crystal, space group, case, theory, remark, result
LiAs₃O₈, "C2/m, No. 12", "biaxial ε∥ = +1.5%, (001) plane", evGW@r2SCAN, -, computed smallest direct gap 4.669 eV
CaAl₂Te₄, "I422, No. 97", "biaxial ε∥ = +1%, (110) plane", CAM-B3LYP, -, computed smallest direct gap 4.855 eV
C₄Cl₂F₆Te, "C2/c, No. 15", -, r2SCAN+D4, -, computed smallest direct gap 3.261 eV
SiSe2, P-3m1, -, SCAN0, -, computed smallest direct gap 2.685 eV
LiO₂Br, "P4₂/ncm, No. 138", "biaxial ε∥ = +2.4%, (001) plane", DD-RSH-CAM, -, computed smallest direct gap 5.160 eV
Li₂In₂Te₃S, "C2, No. 5", -, GW (G₀W₀@r2SCAN), -, computed smallest direct gap 2.639 eV
As3SbSTe5, R3m, -, vdW-DF, -, computed smallest direct gap 0.192 eV
Zr₄Ru₈SnGe₃, "Pm3̄m, No. 221", -, HSE, -, computed smallest direct gap 0.620 eV
Sr₃Ca₃As₄Sb₂, "P6̄2m, No. 189", -, r²SCAN, doubtful: the gap is so narrow that the bands may be crossed or inverted, computed smallest direct gap 0.901 eV
Na2HgSiSSe3, Cm, -, DFT-LDA, -, computed smallest direct gap 1.007 eV
Rb2KAs, P63/mmc, +1% biaxial strain in the (0001) plane, HSE, -, "computed smallest direct gap 0.569 eV; energy relative to the unstrained cell 0.686 meV/atom; mean in-plane stress, positive in tension 0.300 GPa"
GaBP₂, "P3m1, No. 156", "biaxial ε∥ = +0.8%, (112̄0) plane", evGW0@r2SCAN, -, computed smallest direct gap 1.411 eV